Calculated properties

With PBEsol, we obtain for the (001) surface of RuCoSi2 (space group P21) (13.7 Å film) an electron work function of 4.6 eV.

With PBEsol, we obtain for cubic Fe(001) (space group Fm3̄m) (13.6 Å thick) (remark: doubtful) an electron work function of 4.9 eV. In the lab, Fe (Im-3m) shows a work function of 4.4 eV ((001) face, approximate value).

With LDA, we obtain for orthorhombic ordered PdSi₀.₅Ge₀.₅(010) (space group Pmc2₁) (18.5 Å thick) an electron work function of 4.5 eV.

With r²SCAN, we obtain for monoclinic PtPdSi(010) (space group C2/m) (3.9 Å thick) an electron work function of 5.2 eV.

With PW91, we obtain for a sheet of HfSnSeSTe2 an electron work function of 5.6 eV.

Calculations on orthorhombic TiTaSi₄(110) (space group F222) (8.3 Å thick) with AM05 yield an electron work function of 4.0 eV.

With r²SCAN, we obtain for tetragonal CoNiSi₄(110) (space group I4₁/amd) (7.6 Å thick) an electron work function of 5.1 eV.

With r2SCAN+rVV10, we obtain for rock salt CdO(110) (8.3 Å thick) an electron work function of 5.0 eV.

Calculations on neutral V_{Mg} in a sheet of MgNSe₃ (30-site supercell) with LDA (remark: doubtful) yield an electron work function of 5.5 eV.

Calculations on a nanosheet of ordered MoSe₀.₅Te₁.₅ with r²SCAN (remark: doubtful) yield an electron work function of 4.5 eV.

With r²SCAN, we obtain for tetragonal SrCu₂Sb₂(100) (space group P4/nmm) (9.0 Å thick) an electron work function of 4.1 eV.

Calculations on a thin (001)-oriented layer of GaAl₂ (parent-cubic {111} orientation, thickness of about 9 Å, with replacement of the outermost aluminum by tin) with PBE yield an electron work function of 4.0 eV.

Calculations on B_{C} in a sheet of C (12.5% B-doped) with r²SCAN yield an electron work function of 5.6 eV.

With r²SCAN, we obtain for a thin (112̄0)-oriented layer of TiS (around 8 angstroms thick, outermost sulfur swapped out for selenium) an electron work function of 3.9 eV.

Calculations on the (010) surface of CoNiCu (space group Imm2) (5.3 Å film) with PBE yield an electron work function of 4.5 eV.

Calculations on orthorhombic Cs₄PF(100) (space group Pmn2₁) (11.4 Å thick) with PBEsol yield an electron work function of 1.8 eV.

With LDA, we obtain for tetragonal TiNbRuAl₂(110) (space group I4mm) (8.7 Å thick) an electron work function of 4.1 eV.

Calculations on tetragonal LaCu₂Sn₂(100) (space group P4/nmm) (8.9 Å thick) with PBEsol yield an electron work function of 4.1 eV.

With PBE, we obtain for the (11-20) surface of PtSb2 (space group P-3m1) (5.9 Å film) an electron work function of 4.7 eV.

Calculations on a nanosheet of monoclinic ZrSnSe₄ (space group P2/m) (1 ML) with LDA yield an electron work function of 6.1 eV.

Calculations on rhombohedral RuIr(112̄0) (space group R3̄m) (5.4 Å thick) with LDA yield an electron work function of 4.9 eV.

Calculations on the (110) surface of rock-salt TaC (space group Fm-3m) (9.4 Å film) with LDA yield an electron work function of 4.0 eV. Experimentally, TaC (Fm-3m) has a work function of 3.93 eV (298 K).

Calculations on the (100) surface of Ag2CuSn (space group Pmmn) (7.1 Å film) with PBE yield an electron work function of 4.4 eV.

Calculations on a thin (0001)-oriented layer of NbSi₂ (around 9 angstroms thick, outermost niobium swapped out for titanium) with PBEsol yield an electron work function of 3.9 eV.